1. PdPb2Sn2 (P2/c): PET-MAD-S 1.6 (machine-learned potential) formation energy -0.15 eV per atom
2. InScGeSiO7 (P1, triclinic): SevenNet-l3i5 (machine-learned potential) formation energy -2.39 eV per atom
3. Co2HfSc (Fm-3m, cubic): PBE formation energy -0.41 eV per atom
4. MoReS4 (Pm), sheet, 1 layer: r2SCAN+rVV10 (remark: doubtful: it includes the strain energy of another functional's geometry) formation energy -0.66 eV per atom
5. H4Pb2CuO4BrCl (P4mm, tetragonal): SevenNet-0 (machine-learned potential) formation energy -1.04 eV per atom
6. Zr3TiLi4 (I4mm): PBEsol formation energy 0.11 eV per atom
7. GaCaN (P4/nmm, tetragonal): PBEsol formation energy -0.82 eV per atom
8. Mn3VAl2B4 (Cm): LDA (remark: doubtful: it includes the strain energy of another functional's geometry) formation energy -0.55 eV per atom
9. ZrSeTe (P3m1): SevenNet-l3i5 (machine-learned potential) (remark: doubtful: it includes the strain energy of another functional's geometry) formation energy -1.09 eV per atom
10. WS3 (P4/ncc), sheet, 1 layer: rev-vdW-DF2 formation energy -0.33 eV per atom
11. tungsten(IV) telluride (WTe2) (Pmn2_1, orthorhombic): PET-OMAD-S (machine-learned potential) (remark: doubtful: it includes the strain energy of another functional's geometry) formation energy -0.07 eV per atom [lab value: formation enthalpy -0.131 eV/atom (single crystal, 298.15 K, fluorine combustion calorimetry)]
12. Sn4SiCGe4 (Imm2, orthorhombic): PBEsol formation energy 0.31 eV per atom
13. lithium orthoarsenate (Li3AsO4) (Pmn2_1, orthorhombic): PBE+D3(BJ) (remark: doubtful: it includes the strain energy of another functional's geometry) formation energy -1.93 eV per atom [lab value: formation enthalpy -1702.4 kJ/mol (298 K)]
14. Li2O (Fm-3m): PBE formation energy -1.87 eV per atom [lab value: formation enthalpy -142.4 kcal/mol (fluorite type, 298 K)]
15. Zn2Hg4Se2STe3 (Pm, monoclinic): PBE (remark: doubtful: it includes the strain energy of another functional's geometry) formation energy -0.29 eV per atom
16. indium sesquioxide (In2O3) (Pbcn, orthorhombic): rSCAN (remark: doubtful: it includes the strain energy of another functional's geometry) formation energy -1.85 eV per atom [lab value: In2O3 (Ia-3): formation enthalpy -222.47 kcal/mol (298 K)]